Computed values

LDA run on wurtzite AlN co-doped with In (16.7% of cation sites) and La (16.7% of cation sites), fully relaxed Al32In8La8N48 supercell, one special quasi-random structure (remark: not checked against measurements) finished: unit-cell edge length a = 3.287 Å, c-axis lattice parameter = 5.260 Å
HSE06-D3(BJ)//r2SCAN+rVV10 run on sixfold-coordinated site on the α-AlF3 (01-12) surface, reaction Al(NMe3)* + NMe3(g) → Al(NMe3)2* at a top Al atom (originally bonded to 6 F), periodic surface cell, 1.92 nm² in area (remark: not checked against measurements; a state may be metastable) finished: ΔE_uptake of the ligand = 0.31 eV
rev-vdW-DF2 run on SiCl4 adsorbed on Si-terminated PtSi(011) (axes b < a < c) with 5.7 Cl per nm² adsorbed beforehand, slab area 1.58 × 10⁻¹⁴ cm² per cell (remark: this method missed its lab check on clean surfaces; the surface itself rearranges) finished: adsorption energy E_ads (negative = bound) = -0.28 eV, ΔE_ads relative to the clean surface (positive = weaker adsorption) = 0.11 eV
DD-r2SCAN run on beta-silicon nitride, Si–Al complex (Si_N–Al_Si), on N bonded to 3 Si at 1.73 Å on average, magnetization 0 μB per cell at charge 0 and 1 μB per cell at charge -1, not the lowest-energy form at charge -1 (remark: one charge is never the lowest (negative U); the pair isn't bound at some charges; such values missed their lab check) finished: relaxation energy in charge state 0, from the equilibrium geometry of charge state -1 = 1.27 eV, Huang–Rhys S of the final charge state 0 after a vertical transition at the geometry of charge state -1 = 22, effective phonon energy at charge 0, 0/-1 configuration coordinate = 51 meV, relaxation energy in charge state -1, from the equilibrium geometry of charge state 0 = 1.48 eV, Huang–Rhys S of the final charge state -1 after a vertical transition at the geometry of charge state 0 = 44, effective phonon energy at charge -1, 0/-1 configuration coordinate = 30 meV
r2SCAN+rVV10 run on charge-compensated Al-doped Hf0.75Zr0.25O2, space group Pbcn (No. 60), 6.25% cation-site doping, 1.56% of O sites vacant, fully relaxed Hf23Zr7Al2O63 supercell, one special quasi-random structure finished: mean net Bader charge of Al = 2.60 e, mean net Bader charge of Hf = 2.73 e, mean net Bader charge of Zr = 2.69 e, mean net Bader charge of O = -1.38 e
r²SCAN run on gallium nitride, Mg–Fe complex (Mg_Ga–Fe_Ga), charge -1, Cs symmetry, local vibrational mode: the 2nd highest of 3, in a phonon gap (remark: its lab check passed, but had no case like this) finished: harmonic vibrational wavenumber = 370 1/cm, harmonic wavenumber ν̃ of the ²⁶Mg-labelled defect (²⁶Mg replacing ²⁴Mg) = 364 1/cm
HSE06 on r2SCAN+rVV10 geometries run on a free-standing (101) film of 8 cation layers cut from polar orthorhombic (Pca21) HfO2, polar axis c, at +3% biaxial strain, with 1 × (OH⁻ added on the positive face and H⁺ added on the negative face) per 39 Å² cell (remark: not checked against measurements; the bare film is only metastable) finished: H2O adsorption energy per pair of charges placed on the faces, relative to the clean slab (negative if exothermic) = -2.451 eV
HSE run on β-gallium oxide [C2/m], Ca–Al complex (Ca_Ga–Al_Ga), charge +1, spin 1, on the Ga site with 6 O at a mean 2.00 Å and the Ga site with 6 O at a mean 2.00 Å, about C1 symmetry, nucleus: O with 1 Ga at 1.92 Å, 1 Al at 1.96 Å and 1 Ca at 2.31 Å, 3.71 Å from the atom with the most spin finished: p-orbital spin population in the atom's PAW sphere = 0.665 electrons
r2SCAN+rVV10 run on vacuum-separated Hf0.5Zr0.5O2 (001) slab containing 6 cation planes and constructed from the non-centrosymmetric orthorhombic structure (space group Pca2_1), P along c, Hf and Zr in alternate planes, 1×2 periodicity, 2 OH⁻ on the positive polar surface and 2 H⁺ on the negative polar surface, doping 1 Ca_Hf and 1 V_O per 53 Å², dopant sites in the top cation layer of the positive polar surface (remark: not checked against measurements; includes a lasting rearrangement of the host; sensitive to the arrangement of H) finished: dopant-induced shift in the vacuum-level step ΔE_vac (P+ surface minus P− surface) = 0.83 eV
rev-vdW-DF2 run on hydroxylated α-Al2O3(0001), with 15.3 bridging OH per nm², ordered monolayer of the aminosilane C10H12F5NSi (O-H* + R-SiMe2(NMe2) → O-SiMe2R* + HNMe2, R = pentafluorophenyl), 2.04 molecules per nm², 2 per cell finished: average number of bonds between adsorbate and surface, Nb = 1 per molecule, mean bond length between adsorbate Si and surface O = 1.65 Å
GGA-PBEsol run on single adsorbed titanium atom on (111)-oriented copper strained 3% in biaxial tension (remark: not checked against measurements) finished: activation energy for adatom hopping along the easiest direction = 0.025 eV
r²SCAN run on Co incorporated on an interfacial Al lattice site in a commensurate Al3Sc(111)/Ru(0001) heterostructure, most stable site, 1 solute atom per 0.87 nm² of interface area, commensurate at 3:13 surface cells, rotation 16.1°, ε(Ru) = 2.7% and 2.7% (remark: an idealized interface, with no sites tried inside the Ru) finished: nearest Al neighbour distance from the Co solute = 2.73 Å, nearest Sc neighbour distance from the Co solute = 2.80 Å, net Bader charge of the Co solute = -0.98 e, Hirshfeld magnetic moment on the Co solute atom = 1.61 Bohr magnetons, V_Vor(Co solute) = 16.2 Å3